crystal & space group & case & theory & result \\
\hline
cubic Ba1 K1 Nb1 O6 Sn1 & F$\bar{4}$3m & temperature: 300 & Boltzmann equation in PET-MAD, on a structure that the potential relaxed and DFT didn't & relative coherence contribution to the lattice thermal conductivity at 300 K (BTE, machine-learned potential) 4.00 %; fraction of the scattering of heat-carrying phonons arising from four-phonon (4ph) processes at 300 K in a Boltzmann transport calculation with a machine learning interatomic potential (MLIP) 6.0 %; phonon MFP at 50% of cumulative κ$_{L}$ at 300 K from the Boltzmann transport equation with an MLIP 14.6 nm; a-axis lattice thermal conductivity at 300 K (BTE, machine-learned potential) 10.09 W/m-K; lattice thermal conductivity along the b axis at 300 K from the Boltzmann transport equation with a machine-learning potential 10.09 W/m-K; κ$_{ph}$ ∥ c (300 K, BTE, ML potential) 10.09 W/m-K \\
cubic Ag3 As6 Ge5 & I$\bar{4}$3m & - & r2SCAN with the gap of HSE06, with independent particles & film k at 365 nm 2.67; n$_{film}$(365 nm) 3.58 \\
rhombohedral B6 O12 W1 & R$\bar{3}$ & (11$\bar{2}$0)-oriented surface & DFT-r2SCAN & surface energy γ 0.24 J m-2 \\
As2Te2O9 & R-3c & - & DFT-r2SCAN & magnetic moment 0.00 μB per atom \\